Calculated properties

| Formula | Case | Theory | Remark | Result |
|---|---|---|---|---|
| H-covered Si(001)-2×1, strained by +1.5% in its plane | reaction PH3(g) + H* → PH2* + H2(g) (exchange with a surface group; the two bonds swap partners) at a surface Si atom, 2.44 nm² cell | transition-state theory on ωB97M-V//r2SCAN+rVV10 with a CCSD(T) cluster correction | not checked against measurements | log10 of the rate of crossing the barrier in s⁻¹ (from the gas at 1 Torr, per free site, 400 °C) -14.2; log10 of the rate of crossing the barrier in s⁻¹ (from the gas at 1 Torr, per free site, 600 °C) -10.2; log10 of the rate of crossing the barrier in s⁻¹ (from the gas at 1 Torr, per free site, 800 °C) -7.7; log10 of the rate of crossing the barrier in s⁻¹ (from the gas at 1 Torr, per free site, 1000 °C) -5.9; log10 of the rate constant of crossing the barrier in s⁻¹ (from the adsorbed state, 400 °C) -6.7; log10 of the rate constant of crossing the barrier in s⁻¹ (from the adsorbed state, 600 °C) -2.4 |
| 2×1-reconstructed clean Si(001) | reaction Ge2H6(g) → Ge2H5* + H* (dissociative adsorption; Ge2H5 goes to the Ge atom and H to the Si atom) at the two atoms of one dimer (bare Si and bare Ge), 2.36 nm² surface cell | transition-state theory on r2SCAN+rVV10 | this method missed its lab check on barriers; a barrierless path may exist | log10 of the rate of crossing the barrier in s⁻¹ (from the gas at 1 Torr, per free site, 400 °C) 3.7; log10 of the rate of crossing the barrier in s⁻¹ (from the gas at 1 Torr, per free site, 600 °C) 3.2; log10 of the rate of crossing the barrier in s⁻¹ (from the gas at 1 Torr, per free site, 800 °C) 2.9; log10 of the rate of crossing the barrier in s⁻¹ (from the gas at 1 Torr, per free site, 1000 °C) 2.8; log10 of the rate constant of crossing the barrier in s⁻¹ (from the adsorbed state, 400 °C) 9.5; log10 of the rate constant of crossing the barrier in s⁻¹ (from the adsorbed state, 600 °C) 10.1 |
| α-cristobalite SiO2(101) surface with 4.9 single silanol groups/nm² | reaction O-SiH(NMe2)2* + NH2 → O-SiH(NMe2)(NMeCH2)* + NH3 (hydrogen abstraction by a radical; following O-H* + SiH(NMe2)3 → O-SiH(NMe2)2* + HNMe2; the grafted Si is bonded to one O of the surface), 1.63 nm² supercell | transition-state theory on HSE06-D3(BJ)//r2SCAN+rVV10 | not checked against measurements; depends by tenths of an eV on whether the radical is hydrogen-bonded; depends on whether the radical takes a hydrogen bond | log10 of the rate of crossing the barrier in s⁻¹ (from the gas at 1 Torr, per free site, 100 °C) 3.1; log10 of the rate of crossing the barrier in s⁻¹ (from the gas at 1 Torr, per free site, 200 °C) 3.1; log10 of the rate of crossing the barrier in s⁻¹ (from the gas at 1 Torr, per free site, 300 °C) 3.1; log10 of the rate of crossing the barrier in s⁻¹ (from the gas at 1 Torr, per free site, 400 °C) 3.1; log10 of the rate constant of crossing the barrier in s⁻¹ (from the adsorbed state, 100 °C) 10.5; log10 of the rate constant of crossing the barrier in s⁻¹ (from the adsorbed state, 200 °C) 10.9 |
| 2×1-reconstructed clean Si(001) | reaction Si2H6(g) → Si2H5* + H* (dissociative adsorption; Si2H5 goes to the Ga atom and H to the Si atom) at the two atoms of one dimer (bare Si and bare Ga), 2.36 nm² surface cell | transition-state theory on HSE06-D3(BJ)//r2SCAN+rVV10 | r2SCAN+rVV10 missed its lab check on barriers; its electronic state is in doubt; one fragment hasn't reached its own site | log10 of the rate of crossing the barrier in s⁻¹ (from the gas at 1 Torr, per free site, 400 °C) 3.3; log10 of the rate of crossing the barrier in s⁻¹ (from the gas at 1 Torr, per free site, 600 °C) 3.1; log10 of the rate of crossing the barrier in s⁻¹ (from the gas at 1 Torr, per free site, 800 °C) 3.0; log10 of the rate of crossing the barrier in s⁻¹ (from the gas at 1 Torr, per free site, 1000 °C) 3.0; log10 of the rate constant of crossing the barrier in s⁻¹ (from the adsorbed state, 400 °C) 8.4; log10 of the rate constant of crossing the barrier in s⁻¹ (from the adsorbed state, 600 °C) 9.2 |
| β-Si3N4(0001) with 6.0 NH2 and 6.0 NH per nm² | reaction N-H* + SiH2Cl2 → N-SiHCl2* + H2 (first ligand exchange), 1.50 nm² cell | transition-state theory on r2SCAN+rVV10 | this method missed its lab check on barriers; other bonds change too | log10 of the rate of crossing the barrier in s⁻¹ (from the gas at 1 Torr, per free site, 100 °C) -7.0; log10 of the rate of crossing the barrier in s⁻¹ (from the gas at 1 Torr, per free site, 200 °C) -5.5; log10 of the rate of crossing the barrier in s⁻¹ (from the gas at 1 Torr, per free site, 300 °C) -4.5; log10 of the rate of crossing the barrier in s⁻¹ (from the gas at 1 Torr, per free site, 400 °C) -3.7; log10 of the rate constant of crossing the barrier in s⁻¹ (from the adsorbed state, 100 °C) -2.4; log10 of the rate constant of crossing the barrier in s⁻¹ (from the adsorbed state, 200 °C) 0.6 |
| 4H-SiC(0001) with bilayer-height steps and H termination away from the reaction site | reaction SiF4(g) → SiF3* + F* (dissociative adsorption; SiF3 goes to the C atom and F to the Si atom) at an atom of a step's edge and a top atom bonded to it (bare C and bare Si), 2.62 nm² surface cell | transition-state theory on RPBE//r2SCAN+rVV10 | r2SCAN+rVV10 missed its lab check on barriers | log10 of the rate of crossing the barrier in s⁻¹ (from the gas at 1 Torr, per free site, 1100 °C) 0.1; log10 of the rate of crossing the barrier in s⁻¹ (from the gas at 1 Torr, per free site, 1350 °C) 0.5; log10 of the rate of crossing the barrier in s⁻¹ (from the gas at 1 Torr, per free site, 1600 °C) 0.8 |
| F-covered monoclinic HfO2(-111), 18.3 F atoms/nm² | ligand transfer F* + SiCl4 → Cl* + SiFCl3, which hands Cl to a top Hf atom (originally bonded to 5 F and 3 O), 1.31 nm² surface cell | transition-state theory on HSE06-D3(BJ)//r2SCAN+rVV10 | r2SCAN+rVV10 missed its lab check on barriers; the starting site has a lower form; the surface is metastable, as it has a lower form | log10 of the rate of crossing the barrier in s⁻¹ (from the gas at 1 Torr, per free site, 150 °C) -7.5; log10 of the rate of crossing the barrier in s⁻¹ (from the gas at 1 Torr, per free site, 250 °C) -5.9; log10 of the rate of crossing the barrier in s⁻¹ (from the gas at 1 Torr, per free site, 350 °C) -4.9; log10 of the rate constant of crossing the barrier in s⁻¹ (from the adsorbed state, 150 °C) -2.8; log10 of the rate constant of crossing the barrier in s⁻¹ (from the adsorbed state, 250 °C) -0.2; log10 of the rate constant of crossing the barrier in s⁻¹ (from the adsorbed state, 350 °C) 1.6 |
| H-covered Ge(110) | reaction SiH2Cl2(g) + H* → SiH2Cl* + HCl(g) (exchange with a surface group; the two bonds swap partners) at a surface Ge atom, 1.36 nm² surface cell | transition-state theory on ωB97M-V//r2SCAN+rVV10 with a CCSD(T) cluster correction | not checked against measurements | log10 of the rate of crossing the barrier in s⁻¹ (from the gas at 1 Torr, per free site, 300 °C) -17.3; log10 of the rate of crossing the barrier in s⁻¹ (from the gas at 1 Torr, per free site, 400 °C) -14.4; log10 of the rate of crossing the barrier in s⁻¹ (from the gas at 1 Torr, per free site, 500 °C) -12.2; log10 of the rate constant of crossing the barrier in s⁻¹ (from the adsorbed state, 300 °C) -8.8; log10 of the rate constant of crossing the barrier in s⁻¹ (from the adsorbed state, 400 °C) -5.7; log10 of the rate constant of crossing the barrier in s⁻¹ (from the adsorbed state, 500 °C) -3.3 |
| clean GaN(0001)-2×2 with Ga adatoms | reaction N2H4(g) → N2H3* + H* (dissociative adsorption; N2H3 goes to the Ga rest atom and H to the Ga adatom) at an adatom and the nearest rest atom (bare Ga and bare Ga), 1.05 nm² cell | transition-state theory on rev-vdW-DF2//r2SCAN+rVV10 | r2SCAN+rVV10 missed its lab check on barriers | log10 of the rate of crossing the barrier in s⁻¹ (from the gas at 1 Torr, per free site, 1100 °C) 4.6; log10 of the rate constant of crossing the barrier in s⁻¹ (from the adsorbed state, 700 °C) 9.0; log10 of the rate constant of crossing the barrier in s⁻¹ (from the adsorbed state, 900 °C) 9.8; log10 of the rate constant of crossing the barrier in s⁻¹ (from the adsorbed state, 1100 °C) 10.4 |